a bilayer of ZrSSe (S-Zr-Se from the bottom) on HfSe2 with its upper layer shifted 5/12 of the cell's long diagonal from AbC CbA stacking, sites lettered from the bottom, anions in capitals, strained to a common lattice, AbC AcB is at 1/3 / r2SCAN+rVV10 (remark: not checked against measurements) / total energy relative to the AbC AcB stacking: 6.58 meV per unit cell / distance from the top atomic plane of the lower layer to the bottom atomic plane of the upper layer: 3.182 Å / potential step (top vacuum minus bottom vacuum): -63.7 mV
ZrSSe (Se-Zr-S from the bottom) on ZrS₂ bilayer midway between AbC AcB and AbC BaC stacking, stacking order: bottom → top, anions: uppercase, in-plane lattices: strained to match / optB86b-vdW (remark: not checked against measurements; sensitive to the choice of valence shells) / total energy relative to the AbC AcB stacking: 13.83 meV per unit cell / distance from the top atomic plane of the lower layer to the bottom atomic plane of the upper layer: 3.124 Å
antiparallel bilayer of CdI2-type ZnBr2 on ZrSe2 in AbC CbA stacking, stacking order: bottom → top, anions: uppercase, in-plane lattices: strained to match / DFT (LDA) (remark: not checked against measurements; rough, as the gap is nearly or fully closed) / total energy relative to the AbC AcB stacking: 60.35 meV per unit cell / distance from the top atomic plane of the lower layer to the bottom atomic plane of the upper layer: 3.628 Å / potential step (top vacuum minus bottom vacuum): 166.9 mV
an antiparallel bilayer of CdI2-type PbBr2 with its upper layer shifted 5/12 of the cell's long diagonal from AbC CbA stacking, sites lettered from the bottom, anions in capitals, AbC AcB is at 1/3 / r2SCAN+rVV10 (remark: not checked against measurements) / total energy relative to the AbC AcB stacking: 12.30 meV per unit cell / distance from the top atomic plane of the lower layer to the bottom atomic plane of the upper layer: 3.087 Å / potential step (top vacuum minus bottom vacuum): -22.0 mV
bilayer of HfSSe (Se-Hf-S from the bottom) on HfSSe (S-Hf-Se from the bottom) midway between AbC AcB and AbC BaC stacking, stacking notation starts at the bottom, capitals mark anions / rev-vdW-DF2 (remark: not checked against measurements; sensitive to the choice of valence shells) / total energy relative to the AbC AcB stacking: 13.49 meV per unit cell / distance from the top atomic plane of the lower layer to the bottom atomic plane of the upper layer: 3.206 Å
180°-rotated stack of monolayer CdCl₂ on monolayer SnSe₂ with AbC CbA registry, stacking order: bottom → top, anions: uppercase, in-plane lattices: strained to match / HSE06-D3(BJ) on r2SCAN+rVV10 geometries (remark: not checked against measurements; sensitive to the layer spacing, which this method didn't relax) / total energy relative to the AbC AcB stacking: 86.52 meV per unit cell
an antiparallel bilayer of MgBr2 on HfSe2 midway between AbC AcB and AbC BaC stacking, sites lettered from the bottom, anions in capitals, strained to a common lattice / HSE06-D3(BJ) on r2SCAN+rVV10 geometries (remark: not checked against measurements; sensitive to the layer spacing, which this method didn't relax) / total energy relative to the AbC AcB stacking: 20.83 meV per unit cell
antiparallel bilayer of MgCl₂ on HfS₂ halfway between AbC AcB and AbC BaC stacking, stacking order: bottom → top, anions: uppercase, in-plane lattices: strained to match / r2SCAN+rVV10 (remark: not checked against measurements) / total energy relative to the AbC AcB stacking: 13.78 meV per unit cell / distance from the top atomic plane of the lower layer to the bottom atomic plane of the upper layer: 3.218 Å / potential step (top vacuum minus bottom vacuum): 77.8 mV
bilayer with SnS₂ below and SnSSe above, AbC BaC stacking, SnSSe layered Se-Sn-S from the bottom, stacking order: bottom → top, anions: uppercase, in-plane lattices: strained to match / DFT (LDA) (remark: not checked against measurements) / total energy relative to the AbC AcB stacking: 4.51 meV per unit cell / distance from the top atomic plane of the lower layer to the bottom atomic plane of the upper layer: 2.839 Å / potential step (top vacuum minus bottom vacuum): -214.3 mV / frequency of the shearing vibration between rigid layers: 20.7 1/cm / ω_LBM (rigid layers): 33.6 1/cm
AbC CbA-derived PtSSe/PtSe₂ bilayer with the upper PtSSe layer translated by 5/6 of the long diagonal, S-Pt-Se from the bottom, ABC notation read from the bottom, anion planes capitalized, common strained lattice, AbC AcB reached at 1/3 / r2SCAN+rVV10 (remark: not checked against measurements) / total energy relative to the AbC AcB stacking: 71.21 meV per unit cell / distance from the top atomic plane of the lower layer to the bottom atomic plane of the upper layer: 3.409 Å / potential step (top vacuum minus bottom vacuum): 578.0 mV
bilayer with ZrSe₂ below and ZrSSe above, AbC BaC stacking, ZrSSe layered S-Zr-Se from the bottom, stacking order: bottom → top, anions: uppercase, in-plane lattices: strained to match / rev-vdW-DF2 (remark: not checked against measurements; sensitive to the choice of valence shells) / total energy relative to the AbC AcB stacking: -0.58 meV per unit cell / distance from the top atomic plane of the lower layer to the bottom atomic plane of the upper layer: 3.040 Å
HfSSe (S-Hf-Se from the bottom) on HfSe₂ bilayer midway between AbC AcB and AbC BaC stacking, stacking order: bottom → top, anions: uppercase, in-plane lattices: strained to match / r2SCAN+rVV10 (remark: not checked against measurements) / total energy relative to the AbC AcB stacking: 12.08 meV per unit cell / distance from the top atomic plane of the lower layer to the bottom atomic plane of the upper layer: 3.232 Å / potential step (top vacuum minus bottom vacuum): -58.3 mV